DFT results

Task: estimate the r²SCAN ΔSCF on r²SCAN+rVV10 geometries result for a Mo atom (in C4H13MoN2; bonded to H and 2 N, and to O of the surface) of the adsorbed product of the step O-Mo(NMe2)3* → O-MoH(NMe2)2* + MeN=CH2 (earlier: Mo(NMe2)4 binds at O-H and loses NMe2 as HNMe2) on α-cristobalite SiO2(101) slab with single (Q3) silanols at a coverage of 4.9 nm⁻² (coverage 0.61 per nm²) (remark: not checked against measurements; not fully relaxed in its magnetic state; the product may have lower forms; less sure for a transition metal in a compound).
Answer: core-level Mo 3d5/2 binding-energy shift (relative to Mo bonded to 4 N in gaseous Mo(NMe2)4) 1.49 eV, initial-state part of the Mo 3d5/2 shift (relative to Mo bonded to 4 N in gaseous Mo(NMe2)4) 2.01 eV and final-state (screening) part of the Mo 3d5/2 shift (relative to Mo bonded to 4 N in gaseous Mo(NMe2)4) -0.52 eV